DFT results

Q: What does r²SCAN+rVV10 give for Ge9 Pd25 (space group No. 147)?
A: The density of states within about 0.4 eV of the Fermi energy is 0.408 states/eV per atom.

Task: estimate the PBEsol result for gadolinium oxytelluride (space group No. 139).
Answer: net spin moment 2.80 Bohr magnetons per atom

Task: estimate the PBEsol+D3 result for the (100) surface of Br2 Li1 Rb1 (space group No. 71) (8.5 Å slab).
Answer: E$_{vac}$ − E$_{CBM}$ 2.07 eV

Task: estimate the r²SCAN+rVV10 result for substitutional Rh on the Sb site (site 1 of 2) in GST124 (space group No. 160) (on 1 of 8 sublattice sites).
Answer: cell length a 4.198 Å, c-axis lattice parameter 42.35 Å, ⟨d$_{NN}$⟩ (dopant site, 6-fold coordination) 2.744 Å and ΔV/V (per-atom volumes) -2.647 %

Q: What does rVV10 give for substitutional S on the Br site in Br2 Pd1 Se6 (space group No. 2) (on 1 of 6 sublattice sites) (remark: doubtful: the moment doesn't fit the electron count, so bands are partly filled on this k-mesh)?
A: The net magnetic moment of the simulation cell (spin only) is 0.556 Bohr magnetons and the max. atomic spin moment m$_{s}$ is 0.143 Bohr magnetons.

Q: What does HSE06 give for the (110) surface of Al1 La5 Zn4 (space group No. 123) (10.4 Å slab) (remark: doubtful: it includes the strain energy of another functional's geometry)?
A: The specific surface energy is 0.81 J/m2.

Q: What does r²SCAN+D3(BJ) give for the (001) surface of Ag2ZnF5 (space group Cmcm) (5.3 Å film)?
A: The density of states within about 0.2 eV of the Fermi energy is 0.613 states/eV per atom.

Q: What does r2SCAN give for Cr3 Mn3 O8 (space group No. 12) (remark: not the ground state)?
A: The max. atomic spin moment m$_{s}$ is 4.145 Bohr magnetons.

Q: What does PBEsol give for the (100) surface of Au4 In1 Pd1 (space group No. 12) (17.4 Å slab)?
A: The E$_{vac}$ − E$_{F}$ is 5.02 eV.

Task: estimate the r2SCAN result for the (100) surface of Co3 Fe2 Ni2 (space group No. 12) (11.5 Å slab).
Answer: average distance from each atom to its closest neighbor 2.399 Å, slab thickness between the outermost nuclei 10.56 Å and closest atom–atom distance 2.359 Å

Task: estimate the HSE06 result for Ba4 S7 Se1 Si2 (space group No. 1).
Answer: volume per atom 27.8 Å³/atom

Task: estimate the r2SCAN result for Ta4 W3 (space group No. 69).
Answer: volume per atom 17.0 Å³/atom

Task: estimate the PET-OMat-S (machine-learned potential) result for Co1 Rh1 (space group No. 164).
Answer: volume per atom 12.7 Å³/atom

Task: estimate the HSE06 result for the (110) surface of Ti2CrZn (space group P4/mmm) (6.5 Å film) (remark: doubtful: it includes the strain energy of another functional's geometry).
Answer: specific surface energy 2.41 J/m2

Task: estimate the optB86b-vdW result for substitutional Ni on the Zn site in Ag5 Sb1 Zn1 (space group No. 123) (on 1 of 4 sublattice sites).
Answer: density of states within about 0.4 eV of the Fermi energy 0.417 states/eV per atom

Q: What does HSE03 give for the (100) surface of Cl5 Cs2 F1 Ir1 (space group No. 107) (14.2 Å slab)?
A: The calculated E$_{gap}$ is 0.91 eV.

Task: estimate the PBEsol result for a neutral O vacancy in O1 Po1 Sr2 (space group No. 129) (32 atoms per supercell) (remark: doubtful).
Answer: net magnetic moment of the simulation cell (spin only) 0.253 Bohr magnetons and max. atomic spin moment m$_{s}$ 0.024 Bohr magnetons

Q: What does HSE06 give for the (10-10) surface of Co2Pd (space group P-62m) (11.7 Å film) (remark: doubtful: the cells may be in different spin or electronic states, so their differences needn't come from the stated change)?
A: The net spin moment is 1.46 Bohr magnetons per atom.

Q: What does PBEsol give for the (101) surface of Pd4 Pt5 Rh1 (space group No. 123) (10.9 Å slab)?
A: The density of states within about 0.2 eV of the Fermi energy is 1.903 states/eV per atom.

Task: estimate the PBEsol result for Be1 Ge1 Li1 Na1 Se4 (space group No. 82).
Answer: enthalpy of formation -0.76 eV/atom

Task: estimate the mBEEF result for the (100) surface of Br1 K3 O1 (space group No. 127) (18.2 Å slab).
Answer: calculated E$_{gap}$ 0.80 eV

Task: estimate the r²SCAN+rVV10 result for a 2D form of Ca1 S5 Sn2 (space group No. 59) (layer count 1).
Answer: ionization energy 6.55 eV

Task: estimate the LDA result for the (010) surface of Al1 O4 W1 (space group No. 65) (10.0 Å slab).
Answer: E$_{vac}$ − E$_{F}$ 5.48 eV

Q: What does PBEsol give for the (110) surface of Pt2 Sc1 Y1 (space group No. 225) (9.5 Å slab)?
A: The specific surface energy is 1.12 J/m2.